First-principles data

a-InGaZnO4 at a low density of 4.75 g/cm³, O atom (bonded to 1 In, 1 Ga and 1 Zn; 2.93 Å from the defect) at interstitial H (charge -1; as H on metal; nearest metals Ga at 1.6 Å, Zn at 2.4 Å, Ga at 3.3 Å, Zn at 3.4 Å and Zn at 3.5 Å)
functional: r2SCAN
remark: not checked against measurements; a learned potential made the glass; usually not the lowest form at this charge; without the cell's charged background, about 0.2 eV higher per unit of positive charge; with the core hole its sign may differ
initial-state chemical shift of the O 1s binding energy from its mean in the defect-free film: -0.11 eV
initial-state ΔBE(O 1s) vs. the same atom without the defect: -0.07 eV